Simulation summary

When Ru segregated at the Σ5 (310)[001] symmetric tilt grain boundary in bcc W (substituting for W 1.2 Å from the boundary plane, one solute atom per 0.79 nm²) is calculated with r²SCAN (remark: this method missed its lab check), the solute segregation energy, referenced to a substitutional site in bulk W (negative values favour segregation) is -1.04 eV.